DFT results

At the transition-state theory on rev-vdW-DF2//r2SCAN+rVV10 level, H2 adsorbed on a full inhibitor layer of (dimethylamino)trimethylsilane (bound by SiMe3(NMe2) + H* → SiC3H9* + C2H7N; 0.7 per nm²) on SiOCH, modeled as methylated amorphous SiO2 with 2.8 Si-CH3 and 1.4 OH per nm² (1.45 nm² cell, gas at 10 Pa) (remark: r2SCAN+rVV10 missed its lab check on layers' densities and losses; one patch of a glass that a learned potential made; the slab may have a lower form) shows a log10(θ) at adsorption-desorption equilibrium for the intact molecule, 250 °C, reactions ignored of -6.6.
At the transition-state theory on rev-vdW-DF2//r2SCAN+rVV10 level, MoO2Cl2 adsorbed on a full inhibitor layer of HCOOH (bound by HCOOH → CHO2* + ½ H2; 5.6 per nm²) on clean TiN(100) (1.78 nm² cell, gas at 10 Pa) (remark: not checked against measurements; with estimated vibrations) shows a log10(θ) at adsorption-desorption equilibrium for the intact molecule, 400 °C, reactions ignored of -9.9.
According to transition-state theory on ωB97M-V//r2SCAN+rVV10, bis(tert-butylimido)bis(dimethylamido)molybdenum adsorbed on a full inhibitor layer of butanal (bound by butanal → C4H8O*; 0.9 per nm²) on amorphous Si3N4 with 4.3×10¹⁴ cm⁻² NH2 and 4.3×10¹⁴ cm⁻² NH (1.16 nm² cell, gas at 10 Pa) (remark: not checked against measurements; crowded by its periodic images; one patch of a glass that a learned potential made; the slab has a lower form; with estimated vibrations) has a log10(θ) at adsorption-desorption equilibrium for the intact molecule, 250 °C, reactions ignored of -3.2.
According to transition-state theory on rev-vdW-DF2//r2SCAN+rVV10, tetrakis(dimethylamido)hafnium adsorbed on a full inhibitor layer of butylphosphonic acid (bound by BuPO3H2 → PC4H10O3* + ½ H2; 5.4 per nm²), less one molecule per cell, on clean W(110) surface (1.48 nm² cell, gas at 10 Pa) (remark: not checked against measurements; the reference layer relaxed to a lower form; with estimated vibrations) has a log10(θ) at adsorption-desorption equilibrium for the intact molecule, 250 °C, reactions ignored of -10.2.
According to transition-state theory on optB88-vdW//r2SCAN+rVV10, Mo(CO)6 adsorbed on a full inhibitor layer of methanethiol (bound by MeSH → CH3S* + ½ H2; 7.8 per nm²) on clean Mo(110) surface (1.54 nm² cell, gas at 10 Pa) (remark: not checked against measurements; with estimated vibrations) has a log10(θ) at adsorption-desorption equilibrium for the intact molecule, 250 °C, reactions ignored of -8.1.
At the transition-state theory on optB88-vdW//r2SCAN+rVV10 level, HfCl4 adsorbed on a full inhibitor layer of 1,3-dimethylimidazol-2-ylidene (bound by IMe → C5H7N2* + ½ H2; 3.8 per nm²) on clean Ru(0001) surface (1.57 nm² cell, gas at 10 Pa) (remark: not checked against measurements; with estimated vibrations) shows a log10(θ) at adsorption-desorption equilibrium for the intact molecule, 250 °C, reactions ignored of -7.4.
According to transition-state theory on rev-vdW-DF2//r2SCAN+rVV10, tetrakis(ethylmethylamido)hafnium adsorbed on a full inhibitor layer of butanethiol (bound by BuSH + OH* → C4H9S* + H2O; 3.3 per nm²) on amorphous HfO2 with 6.7 OH per nm² (1.19 nm² cell, gas at 10 Pa) (remark: not checked against measurements; one patch of a glass that a learned potential made; with estimated vibrations) has a log10(θ) at adsorption-desorption equilibrium for the intact molecule, 250 °C, reactions ignored of -10.0.